{"compound": "Fe3Pt4Ni5", "space_group": "Pmmm", "method": "LDA", "magnetic moment [μB per atom]": 1.1}
{"compound": "IrMn", "space_group": "C2/m", "method": "vdW-DF-cx", "magnetic moment [μB per atom]": 0.0}
{"compound": "CuRh2O4", "space_group": "Fd-3m", "system": "+1.5% uniaxial strain along [110]", "method": "PBEsol", "magnetic moment [μB per atom]": 0.1}
{"compound": "La2RuAlO6", "space_group": "R-3", "method": "PBE", "magnetic moment [μB per atom]": 0.1}
{"compound": "CuZnSn4O10", "space_group": "Amm2", "method": "r2SCAN", "magnetic moment [μB per atom]": 0.1}
{"compound": "PtFeCo3Ni3", "space_group": "P4mm", "system": "under biaxial strain of -1.5% in the (001) plane, other dimensions fixed", "method": "PBE", "magnetic moment [μB per atom]": 1.2}
{"compound": "CuInCr2Se6", "space_group": "R3", "method": "HSE06", "magnetic moment [μB per atom]": 0.5}
{"compound": "CrWN2", "space_group": "P-62m", "method": "rSCAN", "magnetic moment [μB per atom]": 0.5}
{"compound": "Ge2VSbS5", "space_group": "P3m1", "method": "LDA", "magnetic moment [μB per atom]": 0.2}
{"compound": "PbFeO2", "space_group": "P4/mmm", "method": "revPBE", "magnetic moment [μB per atom]": 0.8}
{"compound": "EuNb2O6", "space_group": "P4/mmm", "system": "-2% uniaxial strain along [001]", "method": "PBEsol", "magnetic moment [μB per atom]": 0.7}
{"compound": "MgMn3Se4", "space_group": "P-4m2", "method": "r2SCAN", "magnetic moment [μB per atom]": 0.0}
{"compound": "Fe7Co", "space_group": "Im-3m", "system": "-1% uniaxial strain along [110]", "method": "PBE", "magnetic moment [μB per atom]": 2.3}
{"compound": "Cd3MnAs2I2", "space_group": "P3m1", "system": "collinear AFM, moments changing sign from one (0001) plane to the next", "method": "PBEsol", "magnetic moment [μB per atom]": 0.0}
{"compound": "Cs2MnNiF6", "space_group": "R3m", "method": "PBE+U", "magnetic moment [μB per atom]": 0.2, "lab value": "CsMn0.5Ni0.5F3 (alloy, 6H, P63/mmc): saturation moment per atom 0.088 μB (0 K)"}
{"compound": "CrNiSe2", "space_group": "P-3m1", "system": "[1-100] axis strained uniaxially by +0.8%", "method": "WC", "magnetic moment [μB per atom]": 0.6}
{"compound": "Li3NiB3O7", "space_group": "P-1", "method": "PBE+U", "magnetic moment [μB per atom]": 0.1}
{"compound": "BaCo2As2", "space_group": "I4/mmm", "system": "biaxial ε∥ = +4.5%, (001) plane", "method": "LAK", "magnetic moment [μB per atom]": 0.3}
{"compound": "PbSrRu2O6", "space_group": "Fm-3m", "system": "fixed BaSrRu2O6 cell", "method": "BLYP", "magnetic moment [μB per atom]": 0.3}
{"compound": "Sr2RhO4", "space_group": "I4/mmm", "method": "PBEsol", "magnetic moment [μB per atom]": 0.1}
{"compound": "ZnMn2Te4", "space_group": "Fd-3m", "method": "PBE", "magnetic moment [μB per atom]": 1.1}
{"compound": "HCrO2", "space_group": "Pnma", "method": "PBE", "magnetic moment [μB per atom]": 0.0}
{"compound": "Ba2CoGaO5", "space_group": "Ima2", "method": "PBE+U", "magnetic moment [μB per atom]": 0.4}
{"compound": "MoCo2", "space_group": "Fd-3m", "system": "fixed TiCo2 cell", "method": "LDA (VWN)", "magnetic moment [μB per atom]": 0.5}
{"compound": "YSmCuO4", "space_group": "I4mm", "system": "fixed LaSmCuO4 cell", "method": "PBE", "magnetic moment [μB per atom]": 0.7}
{"compound": "TiCr2Ga6", "space_group": "C222", "method": "PBE", "magnetic moment [μB per atom]": 0.6}
{"compound": "cubic Heusler Mn3Ga", "method": "PBEsol", "remark": "not the ground state", "magnetic moment [μB per atom]": 0.8, "lab value": "Mn3Ga (cubic D0_3, Fm-3m): saturation moment per atom 0.133 μB (film, 300 K, on V-buffered MgO, possible atomic disorder)"}
{"compound": "Cs2LiCoF6", "space_group": "R-3m", "system": "biaxial ε∥ = +2%, (0001) plane", "method": "PBEsol", "magnetic moment [μB per atom]": 0.4}
{"compound": "NiO", "system": "sheet, uniaxially strained in-plane by +2.4%, normal to a shortest lattice vector", "method": "RPBE", "magnetic moment [μB per atom]": 0.6}
{"compound": "Ca3FeN3", "space_group": "P6_3/m", "system": "under biaxial strain of +1% in the (0001) plane, other dimensions fixed", "method": "AM05", "magnetic moment [μB per atom]": 0.0}
{"compound": "PtMn", "space_group": "P4/mmm", "system": "[001] axis strained uniaxially by +3%", "method": "r2SCAN", "magnetic moment [μB per atom]": 0.0}
{"compound": "calcite-type FeBO3", "space_group": "R-3c", "system": "+1.6% uniaxial strain along [0001], other dimensions held", "method": "r2SCAN", "remark": "not the ground state", "magnetic moment [μB per atom]": 1.0}